First-principles data

Formula, Case, Theory, Remark, Result
"Ir-site S at the commensurate IrAl(110)/TaN(0001) heterointerface, with TaN in the WC structure type and Ta-terminated", "areal solute density 1/1.14 nm⁻², commensurate 9:16 surface cells, θ = 5.9°, ε(TaN) = -0.4%, -4.2%", DFT (r2SCAN), "not checked against measurements; an idealized interface, with no sites tried inside the TaN; the host has moments that may be an artifact; the conductor would break within itself first", surface segregation energy of a substitutional solute from bulk IrAl onto the IrAl fracture surface (< 0 when bound) -3.68 eV
interstitial N at the coincidence interface of Si-terminated CoSi2(111) with Ta-terminated WC-type TaN(0001), "one solute atom per 0.86 nm², matched at 7:12 surface cells, rotated by 10.9°, TaN strained by -2.2% and -2.2%", DFT (r2SCAN), "not checked against measurements; an idealized interface, with no sites tried inside the TaN; the conductor would break within itself first", "free-surface segregation energy from its most stable form, which pushes one Co off its site into an interstice, in bulk CoSi2 (negative if bound) (solute on the CoSi2 fracture surface) -1.33 eV"